First-principles data

With r²SCAN, we obtain for the (10-17) surface of Hf4CN in R-3m a work function Φ of 4.07 eV.